Calculated properties

HSE06 gives Zr5VC6 (P-3m1) (on the lattice of Ta5VC6) an electronic density of states near the Fermi level (within about 0.4 eV) of 0.184 states/eV per atom.

PBEsol predicts that Sr3Ca3Pt3Ag2Au (#5) ((100) biaxial strain, ε = +2.4%) has an average volume per atom of 26.2 A^3/atom.

MS-B86bl gives CaCuO2 (#65) an electronic density of states near the Fermi level (within about 0.4 eV) of 0.174 states/eV per atom.

r2SCAN predicts that MgCaTe2 (#123) has a computed bandgap of 0.65 eV.

r2SCAN gives NiCu3Al4 (#123) a formation enthalpy of -0.33 eV per atom.

r2SCAN gives Ti2TaNbC4 (#47) an electronic density of states near the Fermi level (within about 0.2 eV) of 0.290 states/eV per atom.

PBEsol predicts that AISe (AgInSe2) (#166) has a formation enthalpy of -0.33 eV per atom. Experimentally, AgInSe2 (I-42d) has a formation enthalpy of -241.8 kJ/mol.

r2SCAN+rVV10 gives Ti2SnS5Se (#156) a formation enthalpy of -1.20 eV per atom.

LDA predicts that Mg2CdO3 (#164) ((10-10) biaxial strain, ε = +0.8%) has an average volume per atom of 10.4 A^3/atom.

r2SCAN+SOC predicts that PtMnTe4 (#10) (remark: not the ground state) has a net magnetic moment μ of 0.57 μ_B/atom.

PET-OMAD-S (machine-learned potential) gives Ga2AlBi3 (#25) a shear modulus (VRH average) of 18.06 GPa, a Young's modulus (Voigt–Reuss–Hill average) of 47.14 GPa, a Poisson's ratio (Voigt–Reuss–Hill average) of 0.305, a polycrystalline longitudinal sound velocity of 3.055 km/s, an aggregate shear-wave velocity VS of 1.618 km/s and a Debye characteristic temperature from elastic data of 169.9 K.

rVV10 predicts that W3Rh5 (#38) (remark: doubtful: the average over energy may be far from the value at the Fermi level itself, and can even change the other way) has an electronic density of states near the Fermi level (within about 0.2 eV) of 0.883 states/eV per atom.

PBEsol gives GaAlN2 (R3m) a cell parameter a of 3.138 Å, a cell length c of 30.74 Å, a density ρ of 4.740 g cm⁻³ and a mean distance to the closest neighbouring atom of 1.910 Å.

rev-vdW-DF2 predicts that Pb3SnS2Se2 (Cmmm) has a computed bandgap of 0.00 eV.

HSE06 gives Na3AgF3Br (Pm-3m) a formation enthalpy of -1.94 eV per atom.

rMS-RPBEl gives IrInO4 (#14) (remark: doubtful: it includes the strain energy of another functional's geometry) a formation enthalpy of -0.80 eV per atom.

PBEsol predicts that Ca2CuAuO4 (#123) has a lowest Γ-point phonon frequency excluding acoustic modes (imaginary reported as negative) of -119.4 cm⁻¹.

PET-OMAD-S (machine-learned potential) gives MgNi2Al (Fm-3m) a bulk modulus B0 of 126 GPa.

r2SCAN predicts that VPtSi (#62) (remark: not the ground state) has a formation enthalpy of -0.72 eV per atom.

LDA predicts that ScPd5Si (#123) has an electronic density of states near the Fermi level (within about 0.2 eV) of 0.179 states/eV per atom.

r2SCAN predicts that ScGeNO2 (#74) (remark: without LO-TO splitting) has an ω_max(Γ) of 779 cm⁻¹.

HSE06 gives calcium thioaluminate (CaAl2S4) (#111) a CBM effective mass of 0.32 m_0.

AM05 predicts that LiAgIn2S4 (I-4) has a computed lowest direct bandgap of 1.306 eV.

r2SCAN predicts that Pd3MgCu2 (P-3m1) (on the lattice of Pd3AgCu2) has a ρ0 × λ (∥ c) of 13.01 10⁻¹⁶ Ω m².

r2SCAN gives Cu2ZnCl4 (#111) a formation enthalpy of -0.91 eV per atom.

PET-OMat-S (machine-learned potential) gives Nb8Ag (I4/mmm) (+0.5% biaxial strain in the (001) plane) an average volume per atom of 18.4 A^3/atom.

AM05 predicts that Si3Ge7 (#160) ((0001) biaxial strain, ε = +2%) (remark: doubtful: the gap is so narrow that the bands may be crossed or inverted) has a computed lowest direct bandgap of 0.042 eV.

PBEsol predicts that Ti3N2 (#160) has a ρ0 × λ (∥ c) of 13.22 10⁻¹⁶ Ω m².

HSE06 gives Pb3HgSnS5 (R3m) a computed lowest direct bandgap of 0.748 eV.

r2SCAN+rVV10 gives MgBeSi2As4 (#82) a hole conductivity effective mass (directional harmonic mean) of 0.271 m_0.

r2SCAN gives LuTi2Al2Ga2 (#44) a density ρ of 6.314 g cm⁻³, a mean distance to the closest neighbouring atom of 2.685 Å, a cell parameter a of 5.400 Å, a cell length b of 6.734 Å, a cell length c of 6.713 Å and an average distance from Ga to its 9 nearest neighbors of 2.784 Å.

rMS-RPBEl gives PtAu5 (#65) an electronic density of states near the Fermi level (within about 0.2 eV) of 0.329 states/eV per atom.